Calculated properties

Au [Fm-3m], Ir migration by the vacancy mechanism, on Au's site, paired with a vacancy of Au by r²SCAN (remark: not checked against measurements) → migration barrier (in all three dimensions) 1.51 eV, top of the highest hop in which the guest moves (above the lowest guest-vacancy pair) 1.51 eV, solute-vacancy binding energy (positive if they attract) 0.04 eV
the reaction Si3H8* → SiH3SiH2SiH2* + H* on Si-terminated tetragonal MoSi2(112) precovered with 8.1 Cl per nm², 1.24 nm² cell by RPBE//rev-vdW-DF2 (remark: the surface itself rearranges; the layer has a lower arrangement that the search missed; the layer rearranges into a higher form than its reference, and a lower one may exist; may include a further rebuilding of the surface; the reactant is unbound in this method, so this means little) → activation barrier from the adsorbed reactant 2.07 eV
the reaction NiCp(NO)* → Ni(cyclo[CCHCHCHCH])(NO)* + H* on Ni/Si-terminated NiSi(111) precovered with 2.6 N(CH3)2 per nm², 1.16 nm² cell by harmonic transition-state theory on r²SCAN+rVV10//rev-vdW-DF2 (remark: the same calculation in rev-vdW-DF2 missed its lab check on clean surfaces' barriers; the layer rearranges into a higher form than its reference, and a lower one may exist; a lower path may have been missed; may be too fast, as any rise to the separated fragments isn't counted) → log10 of the reaction probability per collision from the gas (300 °C, if the layer doesn't block it) 0.0
zinc(II) selenide (ZnSe), Ir_Zn by DD-RSH-CAM → distance from the Ir atom to its nearest neighbour, Se (charge +2) 2.37 Å, displacement of the Ir atom from the lattice site (charge +2) 0.08 Å, distance from the Ir atom to its nearest neighbour, Se (charge +1) 2.40 Å, displacement of the Ir atom from the lattice site (charge +1) 0.01 Å, distance from the Ir atom to its nearest neighbour, Se (charge 0) 2.48 Å, displacement of the Ir atom from the lattice site (charge 0) 0.02 Å
titanium monosilicide (TiSi) [Pnma], antimony diffusing by the vacancy mechanism, on the Si site, paired with a V_Si, axes b < c < a by r²SCAN (remark: this method missed its lab check) → activation energy of diffusion at a fixed vacancy concentration 2.85 eV
Al(C₂H₅)₃Br* → Al(C₂H₅)₃* + Br* step on Al-terminated D0₂₃-ZrAl₃(110) by optB88-vdW//rev-vdW-DF2 (remark: the same calculation in rev-vdW-DF2 missed its lab check) → activation barrier from the adsorbed reactant 0.41 eV
alpha-aluminium oxide, nearest-neighbor Si_Al–Hf_Al pair, charge -2, atom: Al with 3 O at 1.79 Å, 2.4 Å from the defect by r²SCAN ΔSCF (remark: such values missed their lab check, which had only other elements) → core-level Al 2p binding-energy shift (relative to the perfect crystal) -1.74 eV, initial-state part of the Al 2p shift (relative to the perfect crystal) -1.34 eV, final-state (screening) part of the Al 2p shift (relative to the perfect crystal) -0.40 eV
CuAu-I ordered In₀.₅Ga₀.₅As [P4̄m2], Ag_Ga, total magnetic moment 0 μB for q = 0 and 1 μB for q = -1 by HSE06 (remark: the spin is unsure) → transition level above valence band (0/-1) 0.13 eV, transition level below conduction band (0/-1) 0.50 eV
Rh(111) surface carrying 5.4 adsorbed sulfur atoms per nm², with no termination before adsorption, 0.75 nm² surface cell by r²SCAN+rVV10 (remark: r2SCAN+rVV10's magnetism here may be an artefact) → number of broken back bonds in the cell 0
rutile GeO2 [P42/mnm], Au on Ge's site, charge -1, spin 1, about D2h symmetry, nucleus: Au with 6 O at 2.07 to 2.08 Å, part of the defect and with the most spin by PBEsol on HSE06 geometries (remark: transition-metal guests' couplings missed their lab check; the orbital term is left out, and may be large) → isotropic ¹⁹⁷Au hyperfine coupling a -84.8 MHz, axial ¹⁹⁷Au hyperfine coupling b (A∥ = a + 2b) -1.38 MHz
hafnium mononitride (HfN) [Fm3̄m], randomly placed Ru atoms on Hf sites, defect-to-lattice-site ratio 12.0:100, corresponding to 24% of the hafnium positions by r²SCAN on PBEsol geometries (remark: not fully relaxed) → density of states at the Fermi level 0.21 states/(eV atom)
C [Fd-3m], Fe on C's site, charge +1, spin 1/2, about D2d symmetry, nucleus: C with 4 C at 1.54 to 1.55 Å, 2.96 Å from the atom with the most spin, mean of 12 alike by HSE06 → principal ¹³C hyperfine value (smallest in size) 0.58 MHz, principal ¹³C hyperfine value (middle in size) -2.00 MHz, principal ¹³C hyperfine value (largest in size) -2.45 MHz, core-polarization part of the isotropic ¹³C hyperfine coupling 0.22 MHz
indium(III) phosphide (InP) [F4̄3m], recoiling P atom, PKA coordinated by 4 In, 144-atom supercell, 0 K, recoil direction [-0.2 -1 -0.57], 29° from the direction to a bonded neighbor, impact parameter 1.2 Å with the In atom 2.2 Å ahead by r²SCAN molecular dynamics (remark: not checked against measurements) → threshold displacement energy (for any lasting damage) 13.7 eV, threshold displacement energy (for a Frenkel pair, not necessarily of the struck atom) 13.7 eV
Al2O3 on As-terminated GaAs(001), As dangling bond (backed by two Ga) (charge -1; 0.5 Å into the GaAs from the interface; nearest its centre are As at 0.0 Å, Ga at 2.4 Å and Ga at 2.5 Å) in a stack by PBEsol on HSE06 geometries (remark: atoms' shifts narrowly missed their lab check; one small model of the interface) → initial-state As 3d binding-energy shift caused by the defect (one atom 0.0 Å from the defect's centre) -0.75 eV, initial-state Ga 2p binding-energy shift caused by the defect (one atom 2.4 Å from the defect's centre) -0.30 eV, initial-state Ga 2p binding-energy shift caused by the defect (one atom 2.5 Å from the defect's centre) -0.32 eV, initial-state Al 2p binding-energy shift caused by the defect (one atom 2.7 Å from the defect's centre) -0.35 eV, initial-state O 1s binding-energy shift caused by the defect (one atom 3.0 Å from the defect's centre) -0.57 eV, initial-state O 1s binding-energy shift caused by the defect (one atom 3.2 Å from the defect's centre) -0.39 eV
amorphous-phase GeSe₂, one H2O molecule, at rest in the deepest energy well of a single cell, centered 2.52 Å from the closest atom of the undisturbed matrix, with a closest contact of 1.98 Å between O and Ge by r²SCAN+rVV10 (remark: a learned potential made the glass; bonds of the glass change) → harmonic wavenumber of the guest with the glass held still (7th highest mode) 390 cm-1, harmonic wavenumber of the guest with the glass held still (8th highest mode) 270 cm-1, harmonic wavenumber of the guest with the glass held still (9th highest mode) 180 cm-1
gas-phase formation of GeCl₂(CH₂CH₃)₂ and Zn(C₂H₅)Cl from GeCl₃CH₂CH₃ and Zn(C₂H₅)₂ via ligand exchange by ωB97X-D3(BJ) → reaction entropy at 298 K and 1 bar -18.5 J/(mol K), zero-point contribution to the reaction enthalpy 4.0 kJ/mol
gaseous Nb(NtBu)H, name: (tert-butylimido)hydridoniobium by G0W0@ωB97X-D3(BJ)//ωB97X-D3(BJ) (remark: not checked against measurements) → binding energy of occupied level 13 (counted from the highest, with levels of like energy grouped) 17.3 eV, binding energy of occupied level 14 (counted from the highest, with levels of like energy grouped) 22.1 eV, binding energy of occupied level 15 (counted from the highest, with levels of like energy grouped) 22.4 eV, binding energy of occupied level 16 (counted from the highest, with levels of like energy grouped) 26.3 eV, binding energy of occupied level 17 (counted from the highest, with levels of like energy grouped) 38.6 eV
initially bare amorphous HfO2, then modified (added HCl: 7.5 per nm²), recoil ejection of H2O from the surface, kick along the outward normal to the group H2O as a whole, which has no covalent bonds to the surface and whose O lies 0.14 Å below the highest atom, 1.19 nm² cell at 0 K by r²SCAN molecular dynamics (remark: not checked against measurements; may be off, as the trajectory didn't conserve energy well; a learned potential made the glass; the threshold for a recoil of one of its atoms alone could be quite different) → threshold recoil energy 0.645 eV, ratio of the threshold recoil energy to the frozen-atom removal energy 0.93
Co on the Si site at the (114)[11̄0] symmetric tilt grain boundary in C11b WSi₂, solute on the Si site 0.7 Å away from the interface plane, boundary area of 0.82 nm² per solute atom by r²SCAN (remark: not checked against measurements; may not be fully relaxed) → segregation energy from a substitutional site in bulk WSi2 (negative if bound) -1.39 eV
MoOCl₃* → MoCl₃* + O* on Mo(110) precovered with 3.6 C₂H₅/nm², surface cell area 1.12 nm² by harmonic transition-state theory on RPBE//rev-vdW-DF2 (remark: the layer rearranges into a higher form than its reference, and a lower one may exist; only an estimate, as no saddle converged; may be too fast, as any rise to the separated fragments isn't counted) → log10 of the reaction probability per collision from the gas (300 °C, if the layer doesn't block it) 0.0
Si-O bond breaking by H2O in the water-solvated Si(GeH₃)₃-OH cluster model of SiGe, extra explicit H2O: 3, medium: pure water, mechanism: associative by LC-ωPBE-D3(BJ)/SMD//B3LYP-D4 (remark: this method missed its lab check; in ωB97M-V/SMD it lies below a neighboring minimum, so is no barrier from that side) → Gibbs energy of the second transition state relative to the separated reactants (Si-O breaks and H transfer, 25 °C) 86.7 kJ/mol
gaseous RhCp(CO)(thf), name: carbonyl(cyclopentadienyl)(tetrahydrofuran)rhodium by ωB97M-V//ωB97X-D3(BJ) (remark: not checked against measurements) → vertical ionization energy 6.32 eV, adiabatic ionization energy 5.93 eV, adiabatic electron affinity (the anion is in loosely held pieces) 0.82 eV
bare Ir(111), band of the Ir-C stretch of CH3 bonded to Ir (one mode per cell) at the reacting site before the step Me* + H* → CH4 (earlier: CH4 dissociates at a bond to H), 1.0 nm² cell by rev-vdW-DF2 (remark: not checked against measurements) → infrared intensity (per cell, field normal to the surface) 0.1 km/mol
clean Cu(111) surface, Al atom (bonded to C, and to 3 Cu of the surface) of intact adsorbed AlMe, 1.14 nm⁻² coverage by r²SCAN ΔSCF on r²SCAN+rVV10 geometries (remark: its lab check passed, but had no case like this; its calibration, in a metal, may not carry over) → core-level Al 2p3/2 binding energy (from the Fermi level, calibrated to one measured line) 72.73 eV